Computed values

According to r2SCAN+rVV10, RbTlIn2Br4 (P2/m) has a calculated least direct gap of 2.09 eV and a calculated band gap with spin-orbit coupling of 1.90 eV.
At the HSE06 level, LiTlPuBr$_{6}$ (No. 163) shows a calculated least direct gap of 1.57 eV.
At the HSE06 level, Cd3BeTe4 (I-42m) shows a calculated least direct gap of 2.07 eV, a calculated band gap with spin-orbit coupling of 1.77 eV and a calculated least direct gap with spin-orbit coupling of 1.77 eV.
At the HSE06 level, Rb$_{3}$PaNp$_{3}$S$_{8}$ (No. 166) shows a calculated least direct gap of 1.41 eV.
At the GW (G0W0@r2SCAN) level, La$_{2}$Pt$_{2}$O$_{5}$ (No. 84) shows a calculated least direct gap of 3.49 eV, a quasiparticle weight at valence top of 0.75, a quasiparticle weight at conduction bottom of 0.76, a calculated band gap with spin-orbit coupling of 3.21 eV and a calculated least direct gap with spin-orbit coupling of 3.35 eV.
According to r2SCAN+U, K$_{2}$ScCrO$_{4}$ (No. 10) has a calculated least direct gap of 3.18 eV.
At the r2SCAN+U level, Tl$_{3}$Mn$_{2}$CrF$_{9}$ (No. 12) shows a calculated least direct gap of 1.36 eV and a calculated band gap with spin-orbit coupling of 1.12 eV.
At the HSE06 level, Ca$_{4}$HgBr$_{8}$ (No. 12) shows a calculated least direct gap of 4.45 eV, a calculated band gap with spin-orbit coupling of 4.31 eV and a calculated least direct gap with spin-orbit coupling of 4.43 eV.